First-principles data

A (100) slab of Zn3Sn2O7 in Cmc2_1, no. 36 (ZnO termination above O) was studied in r2SCAN, where its computed surface band gap equals 1.63 eV.
Within r2SCAN+U, a (001) slab of BaFe4InO7 in P2_1, no. 4 (O termination above Fe, O and Fe) is found to have a computed surface band gap of 0.86 eV.
A (101) slab of pekovite (SrSi2B2O8) (a half layer of O termination above Sr) was studied in r2SCAN, where its computed surface band gap equals 5.19 eV.
A (010) slab of HgCd2Te2Se in Cmc2_1, no. 36 (HgTe2Se termination above 2 Cd) was studied in r2SCAN+rVV10, where its computed surface band gap equals 0.59 eV.
Within r2SCAN, the (10-11) surface of CaBi2O6 in P-31m (ending in O over O and Bi) is found to have a computed surface band gap of 1.14 eV.
Within r2SCAN+rVV10, a (001) slab of Cs3HgCl5 in Pnma, no. 62 (Cl termination above Cs) is found to have a computed surface band gap of 3.23 eV.
A (110) slab of ZnInAlO4 in Cmcm, no. 63 (ZnAl termination above O) was studied in r2SCAN, where its computed surface band gap equals 2.22 eV.
Within r2SCAN, a (100) slab of orthorhombic Sr2Ge (Sr termination above Sr) is found to have a computed surface band gap of 0.22 eV.
A (310) slab of BeCN2 in I-42d, no. 122 (Be termination above N) was studied in r2SCAN, where its computed surface band gap equals 3.78 eV.
Within r2SCAN+rVV10, the (100) surface of Ba2SnTe2S2 in P21/m (ending in Te over Te and Sn) is found to have a computed surface band gap of 0.98 eV.
Within r2SCAN, a (100) slab of Ba3Ga3N5 in C2/c, no. 15 (Ba termination above Ba and 2 N) is found to have a computed surface band gap of 1.28 eV.
A (10-1) slab of L-LiTa3O8 (O termination above 2 O and O) was studied in r2SCAN, where its computed surface band gap equals 3.51 eV.
Within r2SCAN, a (001) slab of WO3 in Pbcm, no. 57 (a half layer of O termination above WO2) is found to have a computed surface band gap of 1.90 eV.
Within r2SCAN, a (30-1) slab of PrY3S6 in P2_1/m, no. 11 (S termination above 2 S) (remark: 4f levels left out) is found to have a computed surface band gap of 0.67 eV.
A (100) slab of Sr2CdAs2 in Cmc2_1, no. 36 (Sr2CdAs2 termination above Sr2CdAs2) was studied in r2SCAN+rVV10, where its computed surface band gap equals 0.84 eV.
Within r2SCAN+rVV10, a (110) slab of ZnIn2Se4 in I-4, no. 82 (a half layer of ZnIn termination above Se) is found to have a computed surface band gap of 1.37 eV.
Within r2SCAN, a (11-20) slab of alpha-Al4SiC4 (Al4SiC4 termination above Al4SiC4) is found to have a computed surface band gap of 1.29 eV.
A (100) slab of ordered inverse spinel MgIn2O4 in P4_122, no. 91 (a half layer of O termination above a half layer of In, a half layer of O and MgIn3O4) was studied in r2SCAN, where its computed surface band gap equals 1.13 eV.
Within r2SCAN, a (110) slab of AgSnO(AsO4) in C2/c, no. 15 (O termination above AgOAs) is found to have a computed surface band gap of 1.08 eV.
Within r2SCAN, a (001) slab of NaNd2OsO6 in P2_1/c, no. 14 (a half layer of Nd termination above O, O, O, NaOs, O, O, O, 2 Nd and O) (remark: 4f levels left out) is found to have a computed surface band gap of 1.26 eV.
Within r2SCAN+rVV10, the (102) surface of BaLa2S4 in Pnma (ending in BaS over Ba) is found to have a computed surface band gap of 1.93 eV.
A (110) slab of Rb2CuBr2Cl2 in Cmce, no. 64 (Cl termination above Br) was studied in r2SCAN+rVV10, where its computed surface band gap equals 0.75 eV.
Within r2SCAN+rVV10, a (110) slab of Pb9O4Br10 in P4/n, no. 85 (a half layer of PbBr termination above Br) is found to have a computed surface band gap of 3.10 eV.
Within r2SCAN, a (11-2) slab of Pr(SO4)Cl in P2_1/c, no. 14 (O termination above O) (remark: 4f levels left out) is found to have a computed surface band gap of 5.03 eV.